Computed values

- La3Sn4 (No. 63): r2SCAN+rVV10 net moment 0.00 μB/atom
- ZrPt8 (No. 139): DFT-r2SCAN energy of formation -0.54 eV/atom